{"formula": "Fr₂KBr₃", "sg": "P3̄m1, no. 164", "xc": "r²SCAN+rVV10 shifted to the HSE06 gap", "refractive index at 589 nm (across c)": 1.67, "refractive index at 589 nm (along c)": 1.68}